Simulation summary

MgRhAl<sub>5</sub> in P4/mmm by r2SCAN meta-GGA → reflectance (λ = 450 nm) 66 %, reflectance (λ = 550 nm) 72 %, reflectance (λ = 633 nm) 70 %, reflectance (λ = 650 nm) 70 %